| compound | space group | system | method | remark | avg. NN distance rNN [Å] | film thickness t from the outermost nuclear positions [Å] | min. internuclear distance [Å] |
|---|---|---|---|---|---|---|---|
| Li2UN2 | P-3m1 | (11-20) surface, 8.6 Å film | GGA-PBEsol | - | 2.072 | 7.058 | 1.980 |
| InGa₄N₂As₃ | R3m, rhombohedral | (112̄0) face, 5.6 Å film | r²SCAN | doubtful: the cell's symmetry or starting geometry may have kept it from a lower structure | 2.201 | 4.947 | 1.873 |
| RbAuS₂ | P4/mbm, tetragonal | (100) face, 15.3 Å film | HSE | - | 2.633 | 13.97 | 2.352 |
| Sc₂CrC₂ | C2/m, monoclinic | (001) face, 16.5 Å film | r²SCAN | - | 1.985 | 15.33 | 1.769 |